First-principles data

We ran r2SCAN on HSE06 geometries on the complex formed by titanium incorporated on the hafnium sublattice and aluminum incorporated on the hafnium sublattice in ordered Hf$_{0.5}$Zr$_{0.5}$O$_{2}$ (No. 7) (polar orthorhombic phase, Hf and Zr in alternate (001) planes, charge 0, spin 1/2, about C1 symmetry, nucleus: Zr with 7 O at 2.05 to 2.34 Å, 3.57 Å from the atom with the most spin) (remark: a lower, rearranged state exists; the isotropic part is numerically unsure by about 3 MHz; the isotropic part lacks core polarization; in a test radical the isotropic part was over 25% off the all-electron value) and found that its isotropic ⁹¹Zr hyperfine coupling a is 2.49 MHz.
We ran DD-PBE0 on HSE06 geometries on silver incorporated on the zirconium sublattice in monoclinic zirconia (charge 0, spin 1/2, about C1 symmetry, nucleus: Zr with 7 O at 2.05 to 2.29 Å, 2.12 Å from the atom with the most spin) (remark: a lower, rearranged state exists; the isotropic part is numerically unsure by about 3 MHz; the isotropic part lacks core polarization) and found that its isotropic ⁹¹Zr hyperfine coupling a is 10.8 MHz.
When Zr on Hf's site next to interstitial O in HfO2 (Pca21) (charge +1, spin 1/2, about C1 symmetry, nucleus: Zr with 8 O at 2.05 to 2.30 Å, part of the defect, 2.2 Å from the atom with the most spin) is calculated with PBEsol on HSE06 geometries (remark: this charge is never the stable one; the isotropic part is numerically unsure by about 3 MHz; the electron may be partly the host's own; the isotropic part lacks core polarization), the isotropic ⁹¹Zr hyperfine coupling a is 4.66 MHz.
When the complex formed by zirconium incorporated on the aluminum sublattice and titanium incorporated on the aluminum sublattice in aluminum nitride (charge +1, spin 1/2, about Cs symmetry, nucleus: Zr with 5 N at 2.03 to 2.87 Å, part of the defect, 3.12 Å from the atom with the most spin) is calculated with HSE06 (remark: hardly checked against measurements for such a metal; the isotropic part is numerically unsure by about 3 MHz; the isotropic part lacks core polarization), the isotropic ⁹¹Zr hyperfine coupling a is 9.11 MHz.